Computed values

formula	symmetry	system	functional	remark	result
InAlP2	P-4m2, tetragonal	Ir substitutional on Al	G0W0 from r2SCAN + r2SCAN relaxation energies	spin-orbit coupling matters here, and is left out; less sure for a partly filled d or f shell; a lower state may be missing; not converged with the cell's size; not checked against measurements	transition level above valence band (+1/0) 0.80 eV; transition level above valence band (0/-1) 1.38 eV
Cu	Fm-3m, cubic	random substitution of copper by tantalum, 12.0 defects per 100 lattice sites	PBEsol	-	density 10.6 g/cm³; volume change from the perfect crystal with as many sites (uncertain by 0.5 points or more) 8.2 %